DFT results

[r²SCAN+U] columbite-type NiV2O6 (Pbcn) (remark: the magnetic order is undecided): max. atomic moment = 1.67 Bohr magnetons, magnetization = 0.26 T, energy of the lowest non-ferromagnetic order relative to the ferromagnetic state = 0.0 meV per magnetic atom